DFT results

When a bismuth-for-sulfur substitution (Bi_S) in ordered GeSe₀.₂₅S₀.₇₅ (space group P1̄) (an ordered alloy, on the 2i site with 3 Ge neighbours at a mean 2.43 Å) is calculated with r2SCAN+rVV10 (remark: this charge state isn't settled), the nearest-neighbor Bi-Ge distance (charge state +1) is 2.75 Å and the Δr(Bi) from the lattice site, q = +1 is 0.10 Å.